Simulation summary

orthorhombic Gd5Co6In11 [Cmmm] by PBE+U → formation enthalpy -0.27 eV/atom
Li16Nb2N8O [R-3], +1.5% biaxial strain in the (11-20) plane by PBE → strain energy 2.121 meV per atom, mean in-plane stress σ_∥ (positive = tensile) 2.343 GPa